Within HSE06-D3(BJ) on r2SCAN+rVV10 geometries, a bilayer of H-WSTe (Te-W-S from the bottom) on WSe2 in AbA AbA stacking (site letters run upward, cations lowercase and anions uppercase, layers constrained to equal in-plane lattice constants) (remark: not checked against measurements; sensitive to the layer spacing, which this method didn't relax) is found to have an energy relative to AbA BcB stacking of 131.94 meV per unit cell.
Within RPA@PBEsol on r2SCAN+rVV10 geometries, the AbA CaC configuration of single-layer WSSe atop single-layer MoSe₂ with the Se face of the Se-W-S sandwich in contact (site letters run upward, cations lowercase and anions uppercase, layers constrained to equal in-plane lattice constants) (remark: not checked against measurements; sensitive to the layer spacing, which this method didn't relax) is found to have an energy relative to AbA BcB stacking of -0.81 meV per unit cell.